DFT results

formula & space group & functional & remark & formation energy [eV atom⁻¹] \\
\hline
C6H4F4Br2N2 & P-1 & r2SCAN+D3(BJ)-ATM & - & -0.53 \\
MgCrBr6 & R-3 & r²SCAN & doubtful: it includes the strain energy of another functional's geometry & -1.16 \\
ScHfPb & P4/nmm & LDA & doubtful: it includes the strain energy of another functional's geometry & -0.38 \\
SrHg2InBi & C2/m & vdW-DF & - & -0.35 \\